Compound	Space group	Functional	Result	measured
Hf3GaN	#63	r²SCAN+rVV10, from the optical spectrum	free-carrier plasma frequency ω_p 4.13 eV	-
Gd4Al4O11	Pm	r²SCAN+rVV10, an upper bound	stabilisation energy of the polar phase relative to the non-polar reference 34.8 meV per atom; polarisation switching energy barrier E_b 34.8 meV per atom	-
Sc2MoO6	#150	r2SCAN	ρ 4.47 g cm⁻³; energy above the convex hull of competing phases 34 meV per atom; energy of cohesion 6.49 eV/atom	-
BaS3	P-421m	PBEsol, with HSE06's band energies	acoustic phonon contribution to electron resistivity (to the nearest 5%) 5 %; electron transport relaxation time τ_e 9 fs; μ_e (best axis, full e–ph matrix elements) 26 cm2/V·s; thermopower magnitude at an electron density of 10¹⁸ cm⁻³ from the same model 490 μV K⁻¹; HSE06 electron DOS effective mass 1.34 m_e; electron mobility perpendicular to the c axis in a tetragonal, trigonal or hexagonal crystal 26 cm2/V·s	-
Sb4AsSe7	#164	r2SCAN	resistivity–MFP product 43.8 10⁻¹⁶ Ω m²; ρ_0λ along the optimal transport axis 35.6 10⁻¹⁶ Ω m²; resistivity–mean free path product along the least favorable axis 81.2 10⁻¹⁶ Ω m²; current spin polarization (I_maj − I_min)/(I_maj + I_min) 0.00 %	-
beta-Ga2O3	C2/m	strained cells' stresses (r²SCAN)	AMSET input longitudinal modulus 288 GPa	-
CaGeN2	#122	perturbation theory (r²SCAN)	ε_inf specified in the AMSET settings 5.2	-
Tl2VF4	#139	harmonic phonons (r²SCAN, with PBEsol+U's Born charges)	highest Γ-point phonon frequency without LO-TO splitting (r2SCAN) 466 cm^-1; lowest Γ-point optical phonon frequency (r2SCAN, negative if imaginary) 35 cm^-1; ω_max (r2SCAN) 506 cm^-1; softest cell-doubling zone-boundary phonon in r2SCAN (imaginary frequencies given as negative) -15 cm^-1; lowest phonon frequency ω_min across Γ (acoustic modes excluded) and the cell-doubling q-points from r2SCAN -15 cm^-1	-
CaMn2O4	#57	r2SCAN	largest site-resolved magnetic moment 3.18 μB; volume magnetization μ_0M 0.00 T; energy of the lowest non-ferromagnetic order relative to the ferromagnetic state -61 meV per magnetic atom	ordered moment = 3.6 μB (orthorhombic, for Mn, 4.2 K)
CaPbZr2O6	#1	r2SCAN	bulk modulus K 144 GPa	-
LaCuAsO	#129	HSE06	ρ 6.75 g cm⁻³; energy above the convex hull of competing phases 17 meV per atom	-
hexagonal ZnTe	#186	strained cells' levels (r²SCAN, without spin-orbit coupling)	electron deformation potential 7.3 eV	-